Simulation summary

La3AuAg3 (Imm2), (100) surface, 7.4 Å film | optPBE-vdW (remark: doubtful: it includes the strain energy of another functional's geometry) | surface energy 0.93 J/m²
Hf3CuC (Cmcm), (110) surface, 12.6 Å film | r²SCAN+SOC | DOS near E_F (about ±0.2 eV) 0.573 states/eV per atom
tetragonal YbFe4Ge2 (100) surface (P42/mnm), 7.1 Å slab | HSE03 | DOS near E_F (about ±0.2 eV) 0.415 states/eV per atom | spin polarization near the Fermi level -14.16 % | max. atomic spin moment m_s 2.856 μB
Ba2MgRuO6 (Fm-3m), Fe substituting for Mg, 1 in 4 | r2SCAN meta-GGA (remark: not the ground state; doubtful) | substitution energy E_sub 1.85 eV